Computed values

At the MACE-MPA-0 (machine-learned potential) level, Cu$_{3}$Ga$_{2}$Al in P4/mmm shows a minimum optical phonon frequency ω$_{min}$ at the Γ point (imaginary modes negative) of 73.89 1/cm. At the GFN1-xTB (tight binding) level, Al$_{4}$SbP$_{3}$ in P2$_{1}$ shows a minimum optical phonon frequency ω$_{min}$ at the Γ point (imaginary modes negative) of 56.25 1/cm. At the MACE-MPA-0 (machine-learned potential) level, InGa$_{4}$P$_{2}$As$_{3}$ in R3m ((0001) plane strained biaxially by -1.2%) shows a minimum optical phonon frequency ω$_{min}$ at the Γ point (imaginary modes negative) of 39.40 1/cm. At the optPBE-vdW level, VCu3 in Fm-3m shows a minimum optical phonon frequency ω$_{min}$ at the Γ point (imaginary modes negative) of 171.0 1/cm. At the r²SCAN level, MgZnS$_{2}$ in P3m1 (uniaxial [1$\bar{1}$00] strain of +3%) shows a minimum optical phonon frequency ω$_{min}$ at the Γ point (imaginary modes negative) of 79.42 1/cm, a mean phonon thermal conductivity κ$_{ph}$ at a temperature of 300 K of 15.54 W/m-K, a lattice contribution to the thermal conductivity normal to the c axis at room temperature of 16.72 W/m-K, a lattice thermal conductivity parallel to c (300 K) of 13.19 W/m-K and an average κ$_{L}$ at room temperature (isotopically pure) of 16.20 W/m-K. According to HSE06, ScAsSe$_{3}$ in P2$_{1}$/m has a minimum optical phonon frequency ω$_{min}$ at the Γ point (imaginary modes negative) of 30.76 1/cm. At the SevenNet-0 (machine-learned potential) level, MgSnP$_{2}$O$_{8}$ in C2/m shows a minimum optical phonon frequency ω$_{min}$ at the Γ point (imaginary modes negative) of 120.6 1/cm. At the r²SCAN level, PtRh$_{2}$Cd in Cmmm shows a minimum optical phonon frequency ω$_{min}$ at the Γ point (imaginary modes negative) of 62.40 1/cm.